Task: estimate the HISS result for the (010) surface of HgZn4S3Te2 [Cm] (8.1 Å film).
Answer: CBM depth below vacuum 3.44 eV

Task: estimate the HSE12 result for the (11-20) surface of Sr2Zn2GeSn [P-6m2, No. 187] (4.5 Å thick) (remark: doubtful: this k-mesh is coarse for a metal).
Answer: CBM depth below vacuum 2.57 eV

Q: What does r2SCAN give for the (11-20) surface of KCaBiI6 (potassium calcium bismuth iodide) [P312, No. 149] (3.9 Å thick)?
A: The CBM depth below vacuum is 4.07 eV.

Q: What does r²SCAN+D3(BJ)-ATM give for the (100) surface of Cd2Hg2ZnTe5 [I-4m2] (6.8 Å film)?
A: The CBM depth below vacuum is 3.91 eV.

Task: estimate the PBEsol result for the (1 0 0) surface of Ag2GaBO4 [I-4, No. 82] (4.8 Å thick).
Answer: CBM depth below vacuum 4.31 eV

Task: estimate the r²SCAN+rVV10 result for the (110) surface of Ni2P2O7 [C2/m] (5.0 Å film) (remark: not the ground state).
Answer: CBM depth below vacuum 5.24 eV

Task: estimate the PBEsol result for the (1 1 0) surface of KSrRhH6 (potassium strontium rhodium hydride) [F-43m, No. 216] (10.8 Å thick).
Answer: CBM depth below vacuum 2.22 eV

Q: What does PBEsol give for the (1 1 0) surface of La3NPBi [P2_1/m, No. 11] (7.7 Å thick)?
A: The CBM depth below vacuum is 2.97 eV.

Q: What does r²SCAN+D3(BJ)-ATM give for a sheet of SnAu2F8 [P-1] (1 layer)?
A: The CBM depth below vacuum is 7.22 eV.

Q: What does PBEsol give for the (1 0 0) surface of Sr2AlBiO6 (strontium aluminum bismuth oxide) [I4/m, No. 87] (11.1 Å thick)?
A: The CBM depth below vacuum is 5.71 eV.

Q: What does PBEsol give for the (0 1 0) surface of Ga3AlN2As2 [Cm, No. 8] (8.9 Å thick)?
A: The CBM depth below vacuum is 4.36 eV.

Q: What does GAM give for the (001) surface of VAlF5 [Immm] (11.3 Å film)?
A: The CBM depth below vacuum is 5.52 eV.